{"compound": "CuAu-type In0.5Ga0.5P", "method": "DFT (PBEsol)", "remark": "doubtful: it includes the strain energy of another functional's geometry", "mixing enthalpy with respect to F-43m InP and F-43m GaP [meV atom⁻¹]": 24.03}